Crystal & Space group & Case & Method & Remark & Result \\
\hline
triclinic PdSeICl & No. 2 & - & SCAN+rVV10 & - & orientationally averaged effective hole mass (harmonic average) 0.889 m_0 \\
K2Ag2TiS4 & P1 & - & r²SCAN+rVV10 & - & optical transition energy (median) 4.787 eV \\
monoclinic magnesium hafnium zirconium nitride Mg$_2$HfZr$_3$N$_6$ & No. 12 & - & PBEsol & - & formation energy from the elements -1.70 eV atom⁻¹ \\
orthorhombic yttrium nickel oxide YNiO$_3$ & No. 62 & Pd dopant on an Y site (PdY), 1/8 substitution & r²SCAN+rVV10 & doubtful: the cells may differ in a second way, such as a distortion that only some of them made, so their differences needn't come from the stated change & density of states N(E) averaged over approximately E$_F$ ± 0.4 eV 0.103 states/eV per atom; near-E$_F$ spin polarization 84.15 %; maximum site-projected spin moment 1.378 μB \\